Calculated properties

1. Mo (space group Im-3m), cleavage through a sheet of Pd on Mo sites in the (100) plane, 2.52 Pd per nm² or 1 per 4 primitive cells of the plane, neutral cell, cut between atomic planes 1.58 Å apart: r2SCAN+rVV10 on r2SCAN geometries (remark: not checked against measurements; r2SCAN probably overstates the clean faces' magnetism) relaxed cleavage energy (sum over both faces) 6.52 J/m²
2. cubic Ir (space group Fm-3m, cubic), cleavage along a (111) plane doped with La at Ir sites, 3.91 La per nm² or 1 per 4 primitive cells of the plane, neutral cell, cut between atomic planes 2.22 Å apart: r2SCAN+rVV10 on r2SCAN geometries (remark: not checked against measurements; r2SCAN probably overstates the clean faces' magnetism) relaxed cleavage energy (sum over both faces) 3.20 J/m²
3. cubic BeTe (space group F-43m, cubic), (111) cleavage, with a stepped cut in a cell of 8.01 × 8.01 Å at 60°: HSE06 on r2SCAN geometries (remark: not checked against measurements; may depend on the slab's thickness; may be of another magnetic state) ideal work of separation to form two relaxed surfaces in the most favorable configuration found with r2SCAN 1.254 J/m²
4. tetragonal TiO₂ (space group I4₁/amd, tetragonal), (101) cleavage, anatase structure, cut between atomic planes 1.18 Å apart, with O outermost on both sides: r2SCAN+rVV10 on r2SCAN geometries (remark: not checked against measurements; may depend on the slab's thickness) relaxed work of separation W_sep in the 1×1 surface cell (both surfaces combined) 1.749 J/m²
5. hexagonal Ru (space group P6₃/mmc, hexagonal), cleavage along a (0001) plane doped with Ag at Ru sites, 3.95 Ag per nm² or 1 per 4 primitive cells of the plane, neutral cell, cut between atomic planes 2.13 Å apart: RPBE on rescaled r2SCAN geometries (remark: not checked against measurements) relaxed cleavage energy (sum over both faces) 3.79 J/m²
6. SiC (space group F-43m), cleavage on the (100) plane, cut between atomic planes 1.09 Å apart, with Si outermost on one side and C on the other: r2SCAN+rVV10 on r2SCAN geometries (remark: not checked against measurements; may depend on the slab's thickness) relaxed work of separation W_sep in the 1×1 surface cell (both surfaces combined) 10.36 J/m², unrelaxed work of separation (both surfaces combined) 11.12 J/m²
7. tetragonal SnO₂ (space group P4₂/mnm, tetragonal), (110) cleavage, rutile-type structure, cut between atomic planes 0.75 Å apart, with O outermost on both sides: PBEsol on rescaled r2SCAN geometries (remark: not checked against measurements) relaxed work of separation W_sep in the 1×1 surface cell (both surfaces combined) 2.35 J/m², unrelaxed work of separation (both surfaces combined) 3.05 J/m², maximum traction under rigid separation (estimated at the r2SCAN peak-traction opening) 25.1 GPa
8. trigonal Al₃Pd₂ (space group P-3m1, trigonal), (10-10) cleavage, D513 structure, cut between atomic planes 1.22 Å apart, with Al outermost on one side and Pd and Al on the other, reconstructed in a cell of 5.16 × 8.43 Å: PBEsol on rescaled r2SCAN geometries (remark: not checked against measurements) ideal work of separation to form two relaxed surfaces in the most favorable configuration found with r2SCAN 3.19 J/m²
9. cubic BP (space group F-43m, cubic), (100) cleavage, cut between atomic planes 1.13 Å apart, with P outermost on one side and B on the other, reconstructed in a cell of 3.21 × 6.41 Å: r2SCAN meta-GGA (remark: not checked against measurements; may depend on the slab's thickness) ideal work of separation to form two relaxed surfaces in the most favorable configuration found with r2SCAN 4.84 J/m²
10. cubic PbS (space group Fm-3m, cubic), (111) cleavage, with a stepped cut in a cell of 8.45 × 8.45 Å at 60°: r2SCAN meta-GGA (remark: not checked against measurements; may depend on the slab's thickness) ideal work of separation to form two relaxed surfaces in the most favorable configuration found with r2SCAN 0.758 J/m²
11. cubic Cu (space group Fm-3m, cubic), cleavage along a (111) plane doped with Sn at Cu sites, 9.04 Sn per nm² or 1 per 2 primitive cells of the plane, neutral cell, cut between atomic planes 2.06 Å apart: RPBE on rescaled r2SCAN geometries (remark: not checked against measurements; the guests by themselves already part the crystal) relaxed cleavage energy (sum over both faces) 0.807 J/m²
12. Bi2O2Se (space group I4/mmm), cleavage on the (001) plane, anti-ThCr2Si2-type structure, a cut that shares one atomic plane's atoms between the two sides, with O outermost on both sides: r2SCAN+rVV10 on r2SCAN geometries (remark: not checked against measurements; the clean faces are a reconstruction, which may need heat to form; may depend on the slab's thickness) relaxed work of separation W_sep in the 1×1 surface cell (both surfaces combined) 2.89 J/m²
13. orthorhombic SnCu₃ (space group Pmmn, orthorhombic), (100) cleavage, D0a structure, axes b < c < a, cut between atomic planes 1.35 Å apart, with Cu and Sn outermost on one side and Cu on the other: r2SCAN meta-GGA (remark: not checked against measurements) relaxed work of separation W_sep in the 1×1 surface cell (both surfaces combined) 2.32 J/m², unrelaxed work of separation (both surfaces combined) 2.67 J/m², critical cleavage stress σ_c for rigid separation 15.5 GPa, displacement jump at peak traction 0.6 Å, rigid separation energy per cut bond 0.28 eV
14. hexagonal Mg (space group P6₃/mmc, hexagonal), (01-12) cleavage, with a stepped cut in a cell of 3.17 × 15.06 Å: RPBE on rescaled r2SCAN geometries (remark: not checked against measurements) ideal work of separation to form two relaxed surfaces in the most favorable configuration found with r2SCAN 1.285 J/m²
15. cubic Rh (space group Fm-3m, cubic), cleavage along a (111) plane doped with Zr at Rh sites, 4.0 Zr per nm² or 1 per 4 primitive cells of the plane, neutral cell, cut between atomic planes 2.19 Å apart: RPBE on rescaled r2SCAN geometries (remark: not checked against measurements; may be of another magnetic state) relaxed cleavage energy (sum over both faces) 3.66 J/m²